formula; space group; system; functional; harmonic mean of the directional hole effective masses [m0]
zinc-blende HfC; No. 216; uniaxial strain ε = +1.5% along [001]; GLLB-SC; 0.773